First-principles data

Hf2CSb (R-3m), 121Sb Mössbauer spectrum by r2SCAN meta-GGA => Sb isomer shift relative to InSb 0.46 mm/s, Mössbauer quadrupole coupling of antimony 7.03 mm/s, electric field gradient (EFG) Vzz at antimony nuclei -16.0 ×10²¹ V/m², Sb-site field-gradient asymmetry parameter 0.00
tetragonal K3Cd2Cl7 (I4/mmm) by r2SCAN+rVV10 shifted to the HSE06 gap => ordinary refractive index at 589 nm 1.71, refractive index at 589 nm for light polarized along c 1.72
orthorhombic Ba3GaAlSi2 (Imm2) by r2SCAN meta-GGA => average interband dielectric loss factor ε″ over the 800–2500 nm band 9.8
cubic LiBa4Np3O12 (Im-3m) by r2SCAN meta-GGA => conduction-band density-of-states effective mass 15 m_e, effective density of states for electrons at room temperature 1.5e+21 cm^-3, energy offset of the next same-spin conduction band 0.00 eV, valence-band hole effective mass 27 m_e, density-of-states mass md* for holes 18 m_e, effective density of states in the valence band at room temperature 1.9e+21 cm^-3
monoclinic Cu2(OH)3Cl (C2/m) by HSE06 hybrid DFT => maximum absolute site-projected moment within Cu spheres 0.78 μB
CsInP2Se7 (C2) by r2SCAN+rVV10 => abs(CQ) for In 42.9 MHz, highest pure quadrupole resonance frequency of indium 6.61 MHz, electric field gradient (EFG) Vzz at phosphorus nuclei 2.59 ×10²¹ V/m², P-site field-gradient asymmetry parameter 0.13
rhombohedral Li8Zn2Ge3 (R-3c) by r2SCAN meta-GGA => color coordinate L* 75, CIELAB a* (+ red, − green) -5, yellowness (b*) -3, C* 6
cubic AgPt2Se4 (Fd-3m) by r2SCAN meta-GGA => ΔEf -0.3 eV/atom
orthorhombic Y2ZrCo (Pnma) by r2SCAN meta-GGA => number of electrons in occupied 4d states per Y atom 2.1, occupied Y 4d band center relative to the Fermi level -1.46 eV, number of electrons in occupied 4d states per Zr atom 3.0, occupied Zr 4d band center relative to the Fermi level -1.57 eV, number of electrons in occupied 3d states per Co atom 7.9, occupied Co 3d band center relative to the Fermi level -1.79 eV
orthorhombic Fe3Ni4Rh (Pmma) by r2SCAN meta-GGA => avg. Bader charge (Fe) 0.42 e, avg. Bader charge (Ni) -0.19 e, avg. Bader charge (Rh) -0.51 e
tetragonal Ni5GaB (P4/mmm) by r2SCAN meta-GGA => worst-axis ρ0λ 11.2 ×10⁻¹⁶ Ω m², spin polarisation of the current 8 %
cubic Fr2RbSbBr6 (Fm-3m) by HSE06 hybrid DFT => theoretical Eg (direct) 3.57 eV, theoretical E_gap with SO coupling 3.43 eV, theoretical minimum direct band gap with spin-orbit coupling 3.43 eV